Formula & Case & Method & Remark & Result \\
\hline
a-HfO$_2$ with a surface OH coverage of 6.7 per nm² & reaction [C8H17O3P]* + HfCl4 → Cl* + [C8H17O3P]HfCl3* at a full inhibitor layer of octylphosphonic acid (bound by OctPO3H2 + OH* → PC8H17O3* + H* + H2O; 5.0 per nm²), 1.19 nm² cell & optB88-vdW//r2SCAN+rVV10 & not checked against measurements; one patch of a glass that a learned potential made; the reference layer relaxed to a lower form & ΔE$_r$ for forming the adsorbed products from the non-interacting reactants 0.70 eV \\
Ru(0001) with O adatoms occupying 25% of the hcp hollow sites in a (2×2) array & reaction [C4H9S]* + MoO2Cl2 → Cl* + [C4H9S]MoO2Cl at a full inhibitor layer of butanethiol (bound by BuSH → C4H9S* + ½ H2; 5.7 per nm²), 1.76 nm² cell & rev-vdW-DF2//r2SCAN+rVV10 & not checked against measurements & ΔE$_r$ for forming the adsorbed products from the non-interacting reactants 1.12 eV; reaction energy including product desorption, relative to the separated reactants 0.40 eV \\
bare Cu(111) & reaction Ta(NtBu)(NMe2)3 → C10H26N4Ta* + H* (by C-H scission; Ta(NtBu)(NMe2)3 = (tert-butylimido)tris(dimethylamido)tantalum) at a full inhibitor layer of aniline (bound by aniline → C6H6N* + ½ H2; 5.4 per nm²), less one molecule per cell,, 1.48 nm² cell & r2SCAN+rVV10 & not checked against measurements; a product has no bond to the surface, and might desorb & ΔE$_r$ for forming the adsorbed products from the non-interacting reactants 0.20 eV \\
amorphous SiO2 with 4.1 OH per nm² & reaction Si(OH)(OtBu)3 → C12H27O4Si* + H* (by O-H scission, and then H2O leaves to the gas; Si(OH)(OtBu)3 = tris(tert-butoxy)(hydroxy)silane) at a full inhibitor layer of (dimethylamino)trimethylsilane (bound by SiMe3(NMe2) + H* → SiC3H9* + C2H7N; 2.8 per nm²), 1.45 nm² cell & rev-vdW-DF2//r2SCAN+rVV10 & not checked against measurements; one patch of a glass that a learned potential made; the slab has a lower form & ΔE$_r$ for forming the adsorbed products from the non-interacting reactants 2.40 eV; reaction energy including product desorption, relative to the separated reactants 2.46 eV \\
tungsten (110) surface with an ordered (2×1) oxygen adlayer in three-fold hollows at half-monolayer coverage & reaction Ru(EtCp)2 → C14H17Ru* + H* (by C-H scission, with the H going to the surface's O; Ru(EtCp)2 = bis(ethylcyclopentadienyl)ruthenium), 1.13 nm² cell & optB88-vdW//r2SCAN+rVV10 & not checked against measurements & ΔE$_r$ for forming the adsorbed products from the non-interacting reactants -0.78 eV \\
wurtzite CoO(0001) with 5.7 bridging OH per nm² (a model of cobalt's native oxide) & reaction O-H* + Ru(tmm)(CO)3 → O-Ru(CO)3(tmm·H)* (Ru(tmm)(CO)3 = tricarbonyl(trimethylenemethane)ruthenium) at a full inhibitor layer of ethanol (bound by EtOH + OH* → C2H5O* + H2O; 5.7 per nm²), less one molecule per cell,, 1.40 nm² cell & HSE06-D3(BJ)//r2SCAN+rVV10 & not checked against measurements; a product has no bond to the surface, and might desorb; a surface atom is drawn up, over an unknown barrier; other bonds change too & ΔE$_r$ for forming the adsorbed products from the non-interacting reactants 1.14 eV \\
dimerized Si(100)-(2×1) slab bearing one NH$_2$ per dimer along one side of the row and one H per dimer along the other & reaction N-H* + Hf(MeCp)2Me(OMe) → N-Hf(MeCp)2Me* + MeOH (Hf(MeCp)2Me(OMe) = methoxo(methyl)bis(methylcyclopentadienyl)hafnium), 1.18 nm² cell & ωB97M-V//r2SCAN+rVV10 & not checked against measurements & ΔE$_r$ for forming the adsorbed products from the non-interacting reactants -0.27 eV; reaction energy including product desorption, relative to the separated reactants 0.23 eV; energy of the separated products relative to the separated reactants, with surface annealing -0.01 eV; desorption energy of the gaseous by-product 0.50 eV \\
a-Al$_2$O$_3$ with a surface OH coverage of 7.2 per nm² & reaction C10H23Si* + H2 → C10H24Si + H* at a full inhibitor layer of (dimethylamino)dimethyl(octyl)silane (bound by SiMe2(nOct)(NMe2) + H* → SiC10H23* + C2H7N; 2.7 per nm²), 1.11 nm² cell & r2SCAN+rVV10 & this method missed its lab check on layers' densities and losses; one patch of a glass that a learned potential made; the slab has a lower form & ΔE$_r$ for forming the adsorbed products from the non-interacting reactants 1.00 eV; reaction energy including product desorption, relative to the separated reactants 2.04 eV; desorption energy of the gaseous by-product 1.04 eV \\
bare iridium(111) & reaction C4H9S* → C4H8 + SH* at a full inhibitor layer of butanethiol (bound by BuSH → C4H9S* + ½ H2; 5.7 per nm²), 1.59 nm² cell & rev-vdW-DF2//r2SCAN+rVV10 & r2SCAN+rVV10 missed its lab check on layers' densities and losses & energy of reaction to the adsorbed products 0.84 eV; reaction energy ΔE, products fully separated 1.28 eV; desorption energy of the gaseous by-product 0.44 eV \\
amorphous Si3N4 with 4.3 NH2 and 4.3 NH per nm² & reaction Ru(acac)2(CO)2 → Ru(acac)2(CO)* + CO (Ru(acac)2(CO)2 = bis(acetylacetonato)dicarbonylruthenium), 2.33 nm² cell & optB88-vdW//r2SCAN+rVV10 & not checked against measurements; its edge-sharing tetrahedra may be unusually reactive; one patch of a glass that a learned potential made; the slab has a lower form & ΔE$_r$ for forming the adsorbed products from the non-interacting reactants -0.44 eV; reaction energy including product desorption, relative to the separated reactants -0.15 eV; desorption energy of the gaseous by-product 0.29 eV \\
amorphous MoO$_3$ surface bearing 4.1 OH groups per square nanometer, a model of the native oxide on Mo metal & reaction O-H* + MoCl5 → O-MoCl4* + HCl at a full inhibitor layer of bis(dimethylamino)dimethylsilane (bound by SiMe2(NMe2)2 + H* → SiC4H12N* + C2H7N; 2.0 per nm²), 1.46 nm² cell & HSE06-D3(BJ)//r2SCAN+rVV10 & not checked against measurements; its electronic state is in doubt; one patch of a glass that a learned potential made & ΔE$_r$ for forming the adsorbed products from the non-interacting reactants -0.40 eV; reaction energy including product desorption, relative to the separated reactants -0.13 eV \\
clean TiN(100) & reaction GaCl3 → GaCl2* + Cl* at a full inhibitor layer of butanethiol (bound by BuSH → C4H9S* + ½ H2; 5.6 per nm²), less one molecule per cell,, 1.78 nm² cell & rev-vdW-DF2//r2SCAN+rVV10 & not checked against measurements; other bonds change too; the reference layer relaxed to a lower form & ΔE$_r$ for forming the adsorbed products from the non-interacting reactants -1.44 eV \\